{"formula": "CoIr", "sg": "C2/m", "xc": "DFT (LDA)", "remark": "doubtful: it includes the strain energy of another functional's geometry", "ΔH_mix from the P63/mmc end members Co and Ir [meV per atom]": -23.15}